- U$_{2}$AgTl$_{2}$Se$_{6}$ [C2/m]: r²SCAN+rVV10 Fermi-level DOS projected onto Tl 6s orbitals (per eV per Tl atom) 0.005, Fermi-level DOS projected onto Tl 6p orbitals (per eV per Tl atom) 0.008, Fermi-level DOS projected onto Ag 4d orbitals (per eV per Ag atom) 0.008, Fermi-level DOS projected onto U 6d orbitals (per eV per U atom) 0.061, Fermi-level DOS projected onto U 5f orbitals (per eV per U atom) 0.65, Fermi-level DOS projected onto Se 4p orbitals (per eV per Se atom) 0.030